perovskite SrZrO3 with 1 Ta for Zr and 1 N for O in 8 formula units, lowest arrangement found, stress-free, space group P1, pseudocubic axes a ≤ b ≤ c, single domain at 0 K and fixed strain
functional: DFT (PBEsol)
remark: not checked against measurements; the cell is polar, so this may be a frozen ferroelectric's response
secant permittivity along a between ±1 MV/cm: 43.3
polarization change ΔP along a under 1 MV/cm applied in the dielectrically stiffer sense: 3.72 μC/cm²
volumetric energy density on charging to 1 MV cm⁻¹ in the dielectrically stiffer sense along a: 1.85 J/cm³
induced polarization along the a axis at 1 MV/cm for the softer field polarity: 3.77 μC/cm²
dielectric energy density under 1 MV/cm applied in the more polarizable sense along a: 1.88 J/cm³

strontium-doped wurtzite Zn0.67Mg0.33O (16.7% of cation sites), fully relaxed Zn24Mg16Sr8O48 supercell, one special quasi-random structure
functional: hybrid DFT (HSE06)
remark: not checked against measurements
cell length a: 3.382 Å
lattice constant c: 5.271 Å

Y-O bond breaking by aqueous HF/H3O⁺ etchant in the Y(OH)2(H2O)-OSi(OH)3 cluster model of Y silicate, with 3 extra waters treated explicitly, 1 mol L⁻¹ preassembled etchant, metal first coordinates the incoming group
functional: ωB97M-V/C-PCM//B3LYP-D4
remark: this method missed its lab check; includes the metal's uptake of water; the metal may hold too few waters; forms with a further bridge, which can be much lower, were left out
Gibbs free energy of the reactant complex relative to the separated reactants at 25 °C: -215.8 kJ/mol
ΔG_TS1 relative to the sum of the isolated reactants (Y–F bond making, T = 25 °C): -185.2 kJ/mol
Gibbs free energy change from the separated reactants to the bond-intact intermediate bearing a new non-water ligand on the metal center at 25 °C: -229.8 kJ/mol
ΔG_TS2 relative to the free reactants (Y-O breaking, T = 25 °C): -188.3 kJ/mol
G(product complex) − G(separated reactants) at 25 °C: -203.3 kJ/mol

bare (100) face of TiN, surface Ti atom (bonded to 5 N, and to N of the adsorbate; 0.1 Å below the adsorbate-free surface's top heavy atom) beside intact adsorbed HNEtMe, coverage 0.86 × 10¹⁴ cm⁻²
functional: r2SCAN ΔSCF on r2SCAN+rVV10 geometries
remark: its lab check passed, but had no case like this
Ti 2p3/2 binding energy shift relative to the substrate peak: 0.17 eV
initial-state component of the Ti 2p3/2 binding energy shift with respect to the substrate line: 0.26 eV
final-state (screening) contribution to the Ti 2p3/2 binding energy shift from the substrate line: -0.09 eV

amorphous Ga-Zn mixed oxide with a molar Ga-to-Zn ratio of 1:5, Zn atom (bonded to 5 O at 1.85 to 2.32 Å), non-defective cell, melt-quench realization 3
functional: HSE06 on r2SCAN geometries
remark: such values missed their lab check; a learned potential made the glass
⁶⁷Zn NQCC (C_Q): -34.1 MHz

transition state for F penetration into the W(100) surface, θ_F = 1.2 atoms/nm², between the lowest surface minimum and the lowest subsurface minimum at depth ≤ 2.15 Å
functional: rev-vdW-DF2
greatest distance moved by a host atom: 0.94 Å
energy penalty for host lattice deformation: 2.86 eV

α-Al2O3(0001) slab with O exchanged for 2 F at a density of 5.1 per nm², starting from the clean surface, recoil ejection of AlF from the surface, AlF launched outward along the surface normal with 7.644 eV, all its atoms at one velocity, 2 Al-O and 2 Al-F surface bonds, Al 1.15 Å below the highest atom, 1.37 nm² cell at 0 K, single run, the outgoing fragment being the kicked atoms with any ligands still hanging on, minus any that broke away
functional: r2SCAN molecular dynamics
remark: may be off, as the trajectory didn't conserve energy well
E_kin,n of the outgoing fragment at 231.74 fs: 0.07 eV

As on Si's site with added H near the interface of SiO2 on Si0.75Ge0.25(001) strained to Si, at a depth of 3.5 Å in the Si0.75Ge0.25 from interface 1
functional: DFT (r2SCAN)
remark: one site in one model; shallow levels aren't counted; the passivant doesn't stay bonded at the defect; its depth differs with its charge
charge state stable throughout the band gap of Si0.75Ge0.25: 0.00 e